ZnSnAsP (I212121) was studied in DFT (r2SCAN), where its EPC constant λ at a p-type doping level of 0.05 holes/atom (r2SCAN) equals 0.189, its ω_log (r2SCAN, 0.05 holes/atom) equals 15.2 meV, its r2SCAN-based critical temperature for superconductivity in anisotropic theory under p-type doping of 0.05 holes per atom equals 0.0 K and its r2SCAN superconducting transition temperature at a doping of 0.05 holes per atom equals 0.0 K.
Bi4 S3 Se3 (Pmc2_1) was studied in Boltzmann equation in r2SCAN+rVV10, where its ratio of coherence conductivity κc to total lattice thermal conductivity κL at 300 K (BTE with the r2SCAN functional) equals 18.35 %, its mean fractional phonon linewidth at T = 300 K from r²SCAN Boltzmann transport calculations equals 4.02 % and its directionally averaged lattice thermal conductivity κL at 300 K from the r2SCAN phonon BTE equals 0.99 W m⁻¹ K⁻¹.
lithium scandate (LiScO2) (I4_1/amd) was studied in DD-r2SCANH, where its difference between the lowest direct and fundamental band gaps (E_dir − Eg) in DD-r2SCANH equals 0.02 eV.
Within PBEsol, with HSE06's band energies, Al3 Cu1 P2 Te2 (P-4m2) (remark: not converged) is found to have a momentum scattering time of holes of 85 fs, a full-matrix-element hole mobility along the axis where it is largest of 300 cm2/V·s and a product of the hole mobility and the 3/2 power of the relative DOS effective mass of 97 cm2/V·s.